According to r²SCAN, MoNiP (Pnma, no. 62) has a magnitude of e²qQ/h at the Ni site of 8.04 MHz, a position of the highest-frequency peak in the nickel NQR spectrum of 4.23 MHz, an electric field gradient V$_{zz}$ at P of 1.58 ×10²¹ V/m² and an EFG asymmetry parameter η at the P site of 0.74.
At the r²SCAN level, Na2Cu(SeO4)2 (P-1) shows an effective mass of electrons at an angle of 8° to the crystallographic a axis of 7.0 m0 and a conduction-band effective mass 9° off the ac-plane normal of 29 m0.
At the r²SCAN level, HfInMnS$_{3}$ (Cmcm, no. 63) shows a magnitude of e²qQ/h at the In site of 148 MHz, a position of the highest-frequency peak in the indium NQR spectrum of 23.8 MHz, an electric field gradient V$_{zz}$ at Hf of 8.77 ×10²¹ V/m², an EFG asymmetry parameter η at the Hf site of 0.17, a magnitude of e²qQ/h at the Hf site of 714 MHz and a position of the highest-frequency peak in the hafnium NQR spectrum of 153 MHz.
At the r²SCAN level, C16 Zr2Ni (I4/mcm) shows a shortest Ni–Ni distance of 2.62 Å and a first-neighbor distance r(Zr–Ni) of 2.75 Å.
At the r2SCAN+U level, MnO$_{8}$P$_{2}$Ra (C2/m, no. 12) shows a hole effective mass along the b axis of 1.3 m0, a hole effective mass along [10−1] of 3.7 m0 and a hole effective mass along [101] of 14 m0.
According to r2SCAN+rVV10, C$_{6}$H$_{11}$NO (C2/c, no. 15) has a bulk modulus divided by modulus of rigidity of 3.42, a longitudinal wave velocity of 3.60 km/s, a S-wave velocity V$_{S}$ of 1.65 km/s, a mean acoustic wave velocity of 1.86 km/s, a Debye temperature θ$_{D}$ of 276 K and an amorphous limit of the lattice thermal conductivity of 0.96 W/m-K.
At the r²SCAN level, La2SnSi2 (P4/mbm) shows a N(E$_{F}$) of 0.48 per eV per atom.
According to r²SCAN, Nb$_{2}$RhZr$_{2}$ (I4/mmm, no. 139) has a B$_{0}$ of 153 GPa.